According to DFT (PBEsol), Bi3O4Br (space group P4/mmm) has a static relative permittivity of 34.1.
According to DFT-LDA, Sn3S4Te2 (space group P3m1) (+2% biaxial strain in the (0001) plane, other dimensions held) has a mean density of states in a window of roughly ±0.2 eV centred on EF of 0.246 states/eV per atom.
At the DFT (PBEsol) level, Gd3NbO7 (space group C2221) (+4.5% shear strain between [010] and [100]) shows a mean NN distance of 2.097 angstrom, a shortest Nb–neighbor distance in the first coordination shell of 1.892 angstrom and a longest center-to-vertex distance in the Nb coordination polyhedron of 2.085 angstrom.
According to GW (G0W0 from r2SCAN), In₂BAl₅N₈ (space group Cm) has a calculated min. direct gap of 3.473 eV.
At the MACE-MPA-0 (machine-learned potential) level, RuCo₆ (space group C2/m) shows a ΔHf of 0.10 eV per atom.
At the DFT-LDA level, Sn₂Cu₃Ag₃ (space group R3m) shows a mean density of states in a window of roughly ±0.2 eV centred on EF of 0.224 states/eV per atom.
According to OFR2, Zn₄RuLa (space group F-43m) has a calculated Eg of 0.00 eV.
According to r2SCAN+rVV10, Pb3CdSSe3 (space group Imm2) (+1% uniaxial strain along [100]) has a cell parameter a of 4.144 angstrom, a b-axis lattice constant of 8.500 angstrom, a cell parameter along the c axis of 12.27 angstrom, a volumetric mass density of 7.709 g/cm³, a mean NN distance of 2.773 angstrom and a shortest S–neighbor distance in the first coordination shell of 2.687 angstrom.
At the r2SCAN+D3(BJ) level, PtNb2S6 (space group C2/m) (at 1.5 GPa) shows a mean density of states in a window of roughly ±0.2 eV centred on EF of 0.136 states/eV per atom.
At the hybrid DFT (HSE06) level, Hg₂Cu₄SiGeS₄Se₄ (space group P1) (under an applied pressure of 8 GPa) shows a calculated Eg of 1.32 eV.
At the GLLB-SC level, BiSr₄Br₅ (space group C2/m) shows a me* of 0.49 m0.
At the DFT (PBEsol) level, Mo₂NiSi₂ (space group C2/m) (uniaxial ε_[001] = +2%, ε⊥ = 0) shows a mean density of states in a window of roughly ±0.2 eV centred on EF of 0.577 states/eV per atom, a strain energy Es of 5.440 meV atom⁻¹ and a σ_uniaxial (tensile > 0) of 6.746 GPa.
According to PET-MAD-S 1.6 (machine-learned potential), Pt2BiN3 (space group P21) has an arithmetic mean of the Voigt and Reuss shear moduli of 35.09 GPa, a VRH Young's modulus of 93.48 GPa, a νH of 0.332, a longitudinal wave speed cL in a polycrystal of 3.502 km s⁻¹, an aggregate shear-wave velocity VS of 1.757 km s⁻¹ and a Debye temperature from elastic wave velocities of 234.8 K.
According to DFT-LDA, Sn₂HfTiS₈ (space group P2/m) (same cell size and shape as TiVSn₂S₈) has a calculated Eg of 0.00 eV.
According to r2SCAN+rVV10, PtHf₂S₆ (space group P-3m1) has an orientationally averaged effective hole mass (harmonic average) of 0.959 m0.
At the DFT-LDA level, Co₃MnHf₂ (space group R-3m) shows a ΔHf of -0.41 eV per atom.